{"compound": "YSiTe3", "space_group": "P-31m", "system": "2D form, 3-layer-thick film", "method": "rVV10", "CBM depth below vacuum [eV]": 4.9}
{"compound": "InGaAl2O6", "space_group": "C2/c", "system": "(001) surface, 7.8 Å film", "method": "TM", "CBM depth below vacuum [eV]": 5.2}